DFT results

r2SCAN gives Au₅Co (Cmmm) (moments aligned ferromagnetically) a volume of 16.8 Å³/atom.
MACE-MPA-0 (machine-learned potential) predicts that Ca₂Pd₂Ag (C2/c) has a volume of 22.6 Å³/atom.
PBEsol predicts that NbW₂AgAl₅ (C2) ((100) biaxial strain, ε = +1%) (remark: doubtful: it relaxed to a cell whose proportions differ from the given one's by over 8%) has a volume of 16.0 Å³/atom.
r2SCAN predicts that Pb₆CdS₇ (I4/mmm) has a volume of 26.0 Å³/atom.
r2SCAN gives Y₄Ge₃ (I-43d) (pressurized to 1.5 GPa) a volume of 24.2 Å³/atom.
PBEsol predicts that CdScPdNi (P-43m) has a volume of 16.0 Å³/atom.
r2SCAN predicts that CaOsN₃ (Cmcm) has a volume of 13.7 Å³/atom.
PET-OMat-S (machine-learned potential) predicts that Fe₂Ru₂Pt₄Ni₅ (Cm) has a volume of 13.1 Å³/atom.